According to DFT (PBE), Pd₂NiCd (space group Pmm2) (spin-polarized, FM) has a maximum local spin moment of 0.341 Bohr magnetons.